1. GaAl$_{3}$P$_{4}$ (P$\bar{4}$3m), Ni$_\text{i}$ center, ordered structure, atoms exchanged with the bulk elements: r²SCAN with HSE06 band edges (remark: a lower state may be missing; not checked against measurements) defect formation enthalpy with the Fermi energy at midgap 1.06 eV, equilibrium charge state for a mid-gap Fermi level 0.00 e
2. In-Ga-O in the amorphous phase (In:Ga at. ratio 1:5), O atom (bonded to 2 In and 1 Ga at 1.81 to 2.11 Å), defect-free quenched configuration #6: LAK on r²SCAN geometries (remark: such values missed their lab check; a learned potential made the glass) ¹⁷O quadrupole coupling constant (C_Q) 4.90 MHz
3. substitutional Al on the Ti site at the Σ5 (310)/[001] STGB of rock-salt TiN, one solute per 0.57 nm² of boundary area: r2SCAN (remark: not checked against measurements) free-surface minus interface segregation energy per solute atom (Rice-Wang, negative = embrittling), with the most stable site on either fracture surface -0.02 eV, segregation-induced change in ideal work of fracture per unit area, solute at its most stable site on either fracture surface -0.01 J/m^2, energy to transfer the solute from a substitutional site in bulk TiN to its most stable site on either fracture surface -0.07 eV
4. one Hf adatom on a bare (010)-oriented NiSi surface (Pnma cell with its shortest axis along b): r²SCAN+rVV10 (remark: this method missed its lab check on metal adatoms; a lower site may have been missed; the adatom is metastable, as it's lower once it enters or rearranges the surface; the thin slab distorts; the surface is metastable, as it has a lower form) adatom adsorption energy, E$_{ads}$ = E(slab+atom) − E(slab) − E(atom) -7.149 eV